Q: What does r2SCAN give for CuZn2F6 (copper zinc fluoride) in P2_1/c, monoclinic?
A: The bulk elastic modulus is 64 GPa.

Q: What does r2SCAN give for the La-Au-In compound LaAu4In5 in C2/m, monoclinic?
A: The heat of formation is -0.43 eV/atom.

Q: What does HSE06 give for Tl3Bi2PuS6 (thallium bismuth plutonium sulfide) in C2/m, monoclinic?
A: The calculated band gap is 1.58 eV.

Q: What does r²SCAN+rVV10 give for KAmPo2 in R-3m?
A: The mean atomic volume is 39.1 Å^3/atom.

Task: estimate the r2SCAN result for Ru6Al5As (ruthenium aluminum arsenide) in Immm, orthorhombic.
Answer: shear modulus 120 GPa, elastic modulus 307 GPa, transverse contraction ratio 0.27, D_calc 8.51 g/cm3, K 226 GPa and universal elastic anisotropy index 0.00

Task: estimate the r2SCAN result for the 193Ir Mössbauer spectrum of Ti-Ir-Cu-Zn compound TiIrCuZn in I-4m2, tetragonal.
Answer: iridium isomer shift referenced to metallic iridium 0.81 mm/s

Task: estimate the r2SCAN result for the Ru-Pd-Zn compound Ru2PdZn9 in P4/mmm, tetragonal.
Answer: Ru 4d projected DOS at the Fermi level (states/eV per Ru atom) 1.19, Pd 4d projected DOS at the Fermi level (states/eV per Pd atom) 0.35 and Zn 3d projected DOS at the Fermi level (states/eV per Zn atom) 0.015

Task: estimate the r2SCAN result for Ca2MnNi3As4 (calcium manganese nickel arsenide) in P-4m2, tetragonal.
Answer: calculated band gap 0.00 eV

Q: What does r²SCAN+U give for Co2Nb2O7 (cobalt niobium oxide) in C2/m, monoclinic?
A: The net magnetic moment μ is 0.00 μB per atom.

Task: estimate the r2SCAN result for the Ag-Zn compound AgZn15 in P-6m2, hexagonal.
Answer: worst-axis resistivity scaling figure of merit ρ0 × λ 13.9 ×10⁻¹⁶ Ω m²

Q: What does r2SCAN give for BaB2S3O13 in Pnma, orthorhombic?
A: The bandgap pressure coefficient αP is 58.7 meV/GPa, the calculated ∂Eg/∂(ln V) is -1.99 eV, the calculated slope of the minimum direct gap vs. ln(V/V0) is -2.94 eV and the K is 33.8 GPa.

Task: estimate the r2SCAN result for MnCr2HfS6 (manganese chromium hafnium sulfide) in R3, rhombohedral.
Answer: fully spin-polarised energy range at the top of the valence band 0.51 eV and energy of the other spin channel's band edge above the conduction band minimum 0.57 eV